Calculated properties

1. AuAl₂ [Fm3̄m], phosphorus trapped by the aluminum vacancy, 4 Au and 6 Al around the phosphorus atom: PBEsol on rescaled r2SCAN geometries (remark: not checked against measurements; the lowest interstitial has a host atom off its site, which may take a high barrier to reach; in the undisturbed crystal it would dissolve less, bind to vacancies more strongly and perhaps move faster) binding energy of interstitial P to the vacancy (positive if they attract, without zero-point energy) 2.31 eV, binding energy of interstitial P to the vacancy (positive if they attract, with zero-point energy from r2SCAN) 2.30 eV
2. TaN [P6̄m2], phosphorus trapped by the tantalum vacancy, P coordinated by 2 N: r²SCAN (remark: not checked against measurements; the small cell strains the interstitial, raising its energy) binding energy of interstitial P to the vacancy (positive if they attract, without zero-point energy) 5.58 eV, binding energy of interstitial P to the vacancy (positive if they attract, with zero-point energy) 5.63 eV
3. TiN [Fm3̄m], phosphorus trapped by the titanium vacancy, P coordinated by 3 N: r2SCAN+rVV10 on rescaled r2SCAN geometries (remark: not checked against measurements; the small cell strains the interstitial, raising its energy) binding energy of interstitial P to the vacancy (positive if they attract, without zero-point energy) 5.36 eV, binding energy of interstitial P to the vacancy (positive if they attract, with zero-point energy from r2SCAN) 5.37 eV